Calculated properties

r2SCAN ΔSCF on r2SCAN+rVV10 geometries predicts that an N atom (in a molecule with no bond to the surface; bonded to 3 H; accepting an H bond from O, donating an H bond to O) of intact adsorbed NH3 on a-SiO2 with OH coverage of 4.1 nm⁻² (coverage 0.69 per nm²) (remark: not checked against measurements; one small patch, and a learned potential made the glass; the surface is metastable, as it has a lower form) has a N 1s CLS relative to N coordinated to 3 H in an isolated NH3 molecule of 0.14 eV, a N 1s XPS shift due to initial-state effects, relative to N with 3 bonded H neighbors in NH3 vapor of 1.32 eV and a final-state effect on the N 1s core-electron binding energy shift from N bonded to 3 H in gaseous NH3 of -1.18 eV.
HSE06 ΔSCF on r2SCAN+rVV10 geometries predicts that an N atom (in C6H18HfN3; bonded to 2 C and Hf, and to Hf of the surface; one of 2 alike) of the adsorbed product of the step O-H* + HfCp(NMe2)3 → O-Hf(NMe2)3* + CpH on hydroxylated monoclinic HfO2(-111), with 2.3 terminal OH and 2.3 bridging OH per nm² (coverage 0.76 per nm²) (remark: not checked against measurements; the product may have lower forms) has a ΔEB(N 1s) relative to N bound to one Hf and 2 C in gaseous (C5H5)Hf[N(CH3)2]3 of 0.22 eV.
PBEsol ΔSCF on r2SCAN geometries gives the hydrogen-carbon pair (H_i–C_Si) in beta-Si3N4 (P63/m, No. 176) (charge -1, atom: N with 1 C at 1.54 Å and 2 Si at 1.75 to 1.76 Å, 1.5 Å from the defect) (remark: such values missed their lab check) a ΔEB(N 1s) relative to the same site in the perfect lattice of -0.17 eV and a N 1s core-level shift with respect to the site-averaged pristine bulk value of -0.08 eV.
PBEsol ΔSCF on HSE06 geometries predicts that an N atom (bonded to 2 Al at 1.89 to 1.92 Å and 2 Ga at 1.94 to 1.96 Å; 1.9 Å from the defect's centre; 1.3 Å into the Al0.25Ga0.75N from the interface at the metal face (0001) of Al0.25Ga0.75N) at an Al dangling bond (backed by three N) (charge 0; spin moment 1 μB; 0.7 Å into the Al0.25Ga0.75N from the interface at the metal face (0001) of Al0.25Ga0.75N) in a stack of Si3N4/Al0.25Ga0.75N stack with interfaces on the polar Al0.25Ga0.75N faces (remark: atoms' shifts narrowly missed their lab check; one small model of the interface; the mean of any spin-split line) has a N 1s BE shift (reference: mean line position inside defect-free Al0.25Ga0.75N) of -0.16 eV.
r2SCAN ΔSCF on HSE06 geometries predicts that an N atom (bonded to 3 Si at 1.72 to 1.79 Å; 0.0 Å from the defect's centre; 5.1 Å into the amorphous Si3N4 from the interface) at an N dangling bond (backed by three Si) (charge -1; 5.1 Å into the amorphous Si3N4 from the interface) in a stack of Si3N4/Si(111) (remark: atoms' shifts narrowly missed their lab check; one small model of the interface) has a ΔEB(N 1s) referenced to the average line position inside the a-Si3N4 layer without the defect of -0.62 eV.
RPBE ΔSCF on r2SCAN+rVV10 geometries gives an N atom (bonded to 2 C and Hf, and to Al of the surface) of intact adsorbed HfCp(NMe2)3 on bare NiAl(110) (coverage 1.08 per nm²) (remark: not checked against measurements; the hole is probably overscreened in this small cell) a N 1s core-level shift relative to N bonded to 2 C and Hf in gas-phase HfCp(NMe2)3, with the work function of the adsorbate-free surface added of 0.53 eV.
PBEsol ΔSCF on r2SCAN geometries gives the hydrogen-phosphorus pair (H_i–P_N) in wurtzite GaN (P63mc, No. 186) (charge -1, atom: N with 4 Ga at 1.91 to 1.99 Å, 2.4 Å from the defect) (remark: such values missed their lab check) a N 1s binding energy shift with respect to the pristine bulk of -0.90 eV.
RPBE ΔSCF on r2SCAN+rVV10 geometries gives an N atom (in C2H6N; bonded to 2 C, and to 2 Mo of the surface; one of 2 alike) of reacted Sn(NMe2)4 (split into C4H12N2Sn (on Mo) and 2 × C2H6N (on Mo)) on bare (110)-oriented molybdenum surface (coverage 0.89 per nm²) (remark: not checked against measurements; other products may be lower) a N 1s BE shift vs. N bonded to 2 C and Sn in Sn(NMe2)4(g) (WF of adsorbate-free surface added) of -0.42 eV.